Computed values

[r²SCAN] MoCo₅ (P6̄2m), (101̄0)-oriented surface, 3.8 Å thick film: calculated bandgap = 0.00 eV
[HSE] RbHg₂InTe₄ (I222): calculated bandgap = 2.11 eV
[HISS] YPt2Sn, (10-10) film, about 12 Å thick, with Au for the outermost Pt: calculated bandgap = 0.00 eV
[vdW-DF-C09] MgZnGeO₄ (Imma): calculated bandgap = 1.78 eV
[HISS] VPd₂ (Immm), (100)-oriented surface, 9.4 Å thick film: calculated bandgap = 0.00 eV
[HSE] HfZrNb2Sn2 (I4mm): calculated bandgap = 0.00 eV
[HISS] Hg3Zn2SeTe4 (Imm2), (010) surface, 8.9 Å film: calculated bandgap = 1.73 eV
[HSE] Pd₈ZnIn₂ (C2/m), (110)-oriented surface, 3.9 Å thick film: calculated bandgap = 0.00 eV